Task: estimate the hybrid DFT (HSE06) result for V_Ca^0 in CaGaI3 in C2/m (30-atom cell, from the pure elements) (remark: doubtful: it includes the strain energy of another functional's geometry).
Answer: defect formation enthalpy ΔHf 4.71 eV

Task: estimate the PET-OMat-S (machine-learned potential) result for V_Ti^0 (8-fold site) in Rh3Ti5 in P6_3/mcm (32-atom cell, Ti-rich).
Answer: defect formation enthalpy ΔHf 1.17 eV

Q: What does rev-vdW-DF2 give for B_i^0 in CoHf2V3 in R-3m (24-atom cell, from the pure elements) (remark: doubtful: it includes the strain energy of another functional's geometry)?
A: The defect formation enthalpy ΔHf is 0.16 eV.

Q: What does PET-OMAD-S (machine-learned potential) give for Pd_Pt^0 in Ba8Pd3Pt2 in C2/m (26-atom cell, from the pure elements)?
A: The defect formation enthalpy ΔHf is 0.52 eV.